Calculated properties

Within HISS, a Ga-site vacancy neighboring Si on the Ga site (VGa–SiGa) in GaN (spin state with total moment 2 μB for defect charge 0 and 1 μB for defect charge -1) (remark: the spin is unsure) is found to have a generalized coordinate change ΔQ, charge states 0/-1 of 1.78 amu^½ Å and a maximum atomic displacement between charge states 0 and -1 of 0.11 Å.
Within r2SCAN+rVV10, the reaction Si-H* + Cu(dmap)2 → Si-Cu(dmap)* + Hdmap (ligand exchange on a hydrogen-ended surface; dmap = 1-dimethylamino-2-propoxo) on Si(100)-(2×1), with one H on each dimer atom (1.18 nm² cell) is found to have a ΔE_ZPE of adsorption, prior to reaction of 0.00 eV and a ZPE contribution to the overall reaction energy, with reactants and products both at infinite separation of 0.10 eV.
Within RPBE//r2SCAN+rVV10, the reaction O-H* + Cu(hfac)(vtms) → O-Cu(vtms)* + Hhfac (first ligand exchange; vtms = vinyltrimethylsilane) on monoclinic HfO2(-111) with hydroxyl coverages of 2.3 OH/nm² (terminal) and 2.3 OH/nm² (bridging) (in-plane supercell area 1.31 nm²) (remark: r2SCAN+rVV10 missed its lab check on barriers; a higher saddle may lie on the way; a lower path may exist; other bonds change too; the path ends above the lowest product, and the step's own rise may be far lower) is found to have a maximum uphill energy along the full pathway through desorption, from any state to any later one of 2.61 eV.
Within r2SCAN, W-doped MgZnO2 (Pmc2₁), 12.5% W_Zn, 2.6×10²¹ cm⁻³ (ordered alloy, periodic neutral dopants, undoped r2SCAN lattice parameters, site sym. m, w/o SOC) (remark: not checked against measurements; the host is distorted throughout the cell; another form is close in energy, and other methods may prefer it; the valence band edge is ill-defined) is found to have a calculated E − E_VBM of the second-lowest majority-spin impurity band in the gap, band average of 2.68 eV, a calculated bottom of the second-lowest in-gap impurity band in the majority-spin channel, referenced to the valence band maximum of 2.54 eV, a calculated top of the second-lowest majority-spin impurity band in the gap above the valence band edge of 2.80 eV, an occupation of the second majority-spin in-gap impurity band counted up from the lowest of 100 %, a fraction of the second-lowest majority-spin impurity band in the gap localized on W of 73 % and a projection of the second-lowest majority-spin in-gap impurity band onto the atoms adjacent to W of 15 %.
Within r2SCAN, a periodically ordered alloy containing 1 Pt_Mo per 16 Mo lattice sites in Mo (Im-3m, no. 229) (neutral Mo15Pt supercell, space group Pm-3m, uniaxial tension along [100], transverse stresses relaxed) is found to have a true stress in tension at 12.5% strain of 22.5 GPa and a true stress in tension at 15% strain of 21.3 GPa.
the gas-phase dissociation As(SMe)3⁺ → As(SMe)2 + SMe⁺ (rearranged) was studied in ωB97M-V//ωB97X-D3(BJ) (remark: not checked against measurements), where its dissociation energy D_0 equals 2.19 eV.
Within HSE06, a Mg-site vacancy neighboring F on the O site (VMg–FO) in MgO (charge 0, spin 1/2, about C4v symmetry, nucleus: Mg with 6 O at 2.04 to 2.15 Å, 2.15 Å from the atom with the most spin, mean of 4 alike) (remark: HSE06, which gave the structure, may spread the hole too far) is found to have an e²qQ/h for ²⁵Mg of 3.48 MHz, a quadrupolar asymmetry parameter η_Q of 0.51, a Voronoi atomic spin population ρ of -0.005 electrons, a s-projected spin magnetization within the atom's PAW sphere of -0.001 electrons, a local p-channel spin population (PAW-sphere projection) of -0.001 electrons and a d-orbital spin population in the atom's PAW sphere of -0.001 electrons.
A Zn atom (bonded to 4 O; 2.30 Å from the defect) at an O vacancy holding one H (charge -1; as H on metal; the missing O was bonded to 1 In and 3 Zn; nearest metals Zn at 1.3 Å, In at 2.0 Å, Zn at 2.1 Å, Zn at 2.3 Å and Zn at 3.1 Å) in amorphous In-Zn oxide (In:Zn = 1:3) was studied in HSE06 on r2SCAN geometries (remark: such values missed their lab check; a learned potential made the glass; it may ionize in a larger cell; metals trap two of the electrons, and in HSE06 such forms are almost never as stable as charge +1), where its ⁶⁷Zn quadrupolar coupling constant C_Q equals 25.9 MHz.
Within r2SCAN, diffusion of the pair of substitutional Mn and a vacancy on Al sites along the Σ5 (310)[001] symmetric tilt grain boundary in CsCl-type IrAl (remark: not checked against measurements) is found to have a segregation energy relative to the same defect in bulk IrAl (negative = favourable) of 0.40 eV.
Within r2SCAN ΔSCF on r2SCAN+rVV10 geometries, a C atom (bonded to H, O and 2 C; one of 4 alike) of intact adsorbed Ti(OiPr)4 on bare TiSi2 (001) substrate (C54 phase) (adsorbate coverage of 0.64 per nm²) (remark: not checked against measurements; the thin slab distorts; the surface is metastable, as it has a lower form) is found to have a core-level C 1s binding-energy shift (relative to C bonded to H, O and 2 C in gaseous Ti(OiPr)4, after adding the adsorbate-free surface's work function) of -1.56 eV, an initial-state part of the C 1s shift (relative to C bonded to H, O and 2 C in gaseous Ti(OiPr)4, after adding the adsorbate-free surface's work function) of 0.42 eV and a final-state (screening) part of the C 1s shift (relative to C bonded to H, O and 2 C in gaseous Ti(OiPr)4, after adding the adsorbate-free surface's work function) of -1.98 eV.
Within ωB97M-V//ωB97X-D3(BJ), the gas-phase dissociative electron attachment e⁻ + Nb(O)HEt2 → Nb(O)HEt⁻ (rearranged) + C2H5 (remark: not checked against measurements) is found to have a thermodynamic energy threshold E_thr at 0 K of 1.76 eV.
the gas-phase oxidative addition Ni(CO)3 + PH3 → NiH(PH2)(CO)3 was studied in CCSD(T)//ωB97X-D3(BJ) (remark: the same calculation in ωB97M-V missed its lab check on transition metals' reaction enthalpies; a large T1 diagnostic; a species has a lower, rearranged form), where its heat of reaction ΔH at 298 K equals 30.5 kJ/mol.
Within r2SCAN+rVV10, perovskite SrZrO3:Mg,W (1 Mg_Zr + 1 W_Zr per 8 f.u.) (minimum-energy configuration among those sampled, fully optimized, P-1 symmetry, a ≤ b ≤ c in pseudocubic notation) (remark: this method missed its lab check) is found to have a soft-mode wavenumber along a of 86 cm^-1, a frequency of the b-polarised soft phonon of 89 cm^-1, a soft TO mode frequency for E ∥ c of 86 cm^-1, a soft-mode fraction of the ionic dielectric constant along a of 0.21, a proportion of the ionic dielectric response along b arising from the soft phonon of 0.19 and a relative contribution of the soft mode to the lattice dielectric constant along c of 0.11.
Within r2SCAN ΔSCF on r2SCAN+rVV10 geometries, an N atom (in C12H33HfN4; bonded to 2 C and Hf; one of 3 alike) of reacted Hf(NEtMe)4 (turned into C12H33HfN4 (with H from the slab, on O)) on β-Si3N4(0001) with 6.0 OH and 6.0 NH per nm² (coverage 0.67 per nm²) (remark: its lab check passed, but had no case like this; the surface is metastable, as it has a lower form; other products may be lower) is found to have a N 1s binding energy (referenced to the vacuum level of the adsorbate-free surface, calibrated to one measured line) of 403.12 eV, a ΔE_B(N 1s) relative to the substrate line of 0.30 eV, an initial-state contribution to the N 1s core-level shift relative to the substrate peak of 0.10 eV and a core-hole screening contribution to the N 1s BE shift relative to the substrate signal of 0.20 eV.
Within r2SCAN+rVV10, the band of the O-H stretch of OH bonded to Hf and Si (one mode per cell) at the reacting site before the step O-Hf(OMe)3* → O-HfH(OMe)2* + H2C=O (earlier: Hf(OMe)4 monomer binds at O-H and loses OMe as MeOH) on α-cristobalite SiO2(101) with 4.9 single silanols per nm² (1.6 nm² cell) (remark: not checked against measurements) is found to have an IR intensity per cell with the field normal to the surface of 15 km/mol.
A Cl atom (bonded to Si, and to Ta of the surface; one of 2 alike) of intact adsorbed SiH2Cl2 on structurally distorted (100)-oriented cubic TaN with a bare surface (adsorbate coverage of 0.65 per nm²) was studied in PBEsol ΔSCF on r2SCAN+rVV10 geometries (remark: not checked against measurements; the thin slab distorts; the surface is metastable, as it has a lower form; the slab is probably too thin, so it may be 0.4 eV off; at best metastable, as a reacted form is lower), where its BE(Cl 2p3/2) + Φ(adsorbate-free surface) − BE(Cl 2p3/2, Cl bonded to Si in SiH2Cl2 gas) equals -3.21 eV.
Within r2SCAN, Ti-doped α-Ga2O3 (R-3c) with 3.12% of the Ga sites substituted (1.3×10²¹ cm⁻³) (q = 0 dopants in a periodic supercell, undoped-host r2SCAN lattice parameters, 1 site symmetry, scalar-relativistic) (remark: not checked against measurements; another form is close in energy, and other methods may prefer it; dopant states pin the Fermi level, so the carrier count is an estimate) is found to have a centroid of the lowest majority-spin Ti d-derived conduction-band level above the VBM of 3.78 eV, a bottom of the lowest majority-spin Ti d level in the conduction band, above the valence band edge of 3.77 eV, a lowest majority-spin Ti d CB resonance, upper edge above E_v of 3.78 eV, an occupation of the lowest conduction-band Ti d level in the majority spin channel of 93 % and a share on Ti of the lowest majority-spin Ti d level in the conduction band of 87 %.
Within PBEsol on r2SCAN geometries, Cd in an interstitial position (Cd_i) in RhSi (Pnma, no. 62) (remark: not checked against measurements; it pushes an atom of Rh off its site) is found to have a dissolution energy of Cd, referenced to bulk Cd of 4.23 eV.
Pd/Ir(100) (single adatom) was studied in PBEsol (remark: the same calculation in r2SCAN+rVV10 missed its lab check on metal adatoms), where its adsorption energy relative to the free atom (negative = bound) equals -4.726 eV.
Within r2SCAN-D4/SMD//B3LYP-D4, the aqueous cleavage of the Al-N bond of Al(OH)2(H2O)-NHAl(OH)2(H2O) (a cluster model of AlN) by NH2OH (by its O) (3 added explicit waters, c(etchant) = 1 mol/L, via initial addition of the new group to the metal) (remark: this method missed its lab check; includes the metal's uptake of water; the metal may hold too few waters; forms with a further bridge, which can be much lower, were left out) is found to have a G_rel of the reactant complex (RC) at 25 °C, with the infinitely separated reactants set to zero of -30.7 kJ/mol, a G_rel of the 1st TS (forming Al–O bond, 25 °C, zero at separated reactants) of 6.4 kJ/mol and a product-complex free energy at 25 °C, referenced to the free reactants of -72.7 kJ/mol.
the third intermediate in the aqueous cleavage of the Si-O bond of SiF3-OGa(OH)2(H2O) (a cluster model of a silicate of Ga) by H3PO4 (3 further explicit waters, etchant at 1 mol/L, associative path; at this point: adduct) was studied in B3LYP-D4/C-PCM, where its distance between the central Si and the leaving O equals 1.801 Å.
Vanadium on the Zr site in monoclinic ZrO2 (charge +2, spin 1/2, about C1 symmetry, nucleus: V with 6 O at 1.71 to 2.35 Å, part of the defect, 2.86 Å from the atom with the most spin) was studied in r2SCAN on HSE06 geometries (remark: not checked against measurements; a lower, rearranged state exists), where its eQV_zz/h (⁵¹V) equals -4.24 MHz.
Within r2SCAN, RuO2 (P42/mnm, no. 136) (rutile-type, (001)[010] shear, all other stress components relaxed) is found to have a shortest Ru–O bond length at peak stress among bonds present in the unstrained crystal of 1.92 Å and a d_max(Ru–O) at peak stress over pairs that are neighbors at zero strain of 2.09 Å.
Pb on the In site (PbIn) in InAs (N_defect = 1e20 cm^-3, charge state +1, free-carrier scattering omitted) was studied in r2SCAN + T-matrix and Boltzmann transport (remark: this method missed its lab check on dopants that give free carriers; the defect's scattering is probably a little low; the host's gap nearly or wholly closes in this functional), where its average inverse phonon lifetime due to defects at 0.5 THz equals 0.049 ns⁻¹, its average inverse phonon lifetime due to defects at 1 THz equals 2.0 ns⁻¹, its average inverse phonon lifetime due to defects at 1.5 THz equals 34 ns⁻¹ and its average inverse phonon lifetime due to defects at 2 THz equals 14 ns⁻¹.